DFT results

According to DFT (PBEsol), cubic TaW2 [Fd-3m] has an energy of formation of 0.08 eV/atom.
According to MACE-MPA-0 (machine-learned potential), tetragonal Mg2CuInS4 [I-42m] has an energy of formation of -0.95 eV/atom.
According to DFT (PBEsol), hexagonal In2Se [P63/mmc] has an energy of formation of -0.27 eV/atom.
According to PET-OMat-S (machine-learned potential), trigonal SnReS2Se2 [P-3m1] (remark: doubtful: it includes the strain energy of another functional's geometry) has an energy of formation of -0.15 eV/atom.
According to r2SCAN meta-GGA, AgNa2AsS4 [Pmn21] has an energy of formation of -0.64 eV/atom.
According to r2SCAN+SOC, orthorhombic Mg2Ge2P3As [Amm2] (ordered, space group P1, 50% unlike pairs) (remark: doubtful: it includes the strain energy of another functional's geometry) has an energy of formation of -0.27 eV/atom.
At the HSE06 hybrid DFT level, rhombohedral BaNbAs2 [R-3m] (remark: doubtful: it includes the strain energy of another functional's geometry) shows an energy of formation of -0.80 eV/atom.
At the rev-vdW-DF2 level, WSn3S2Se6 [P3m1] shows an energy of formation of -0.18 eV/atom.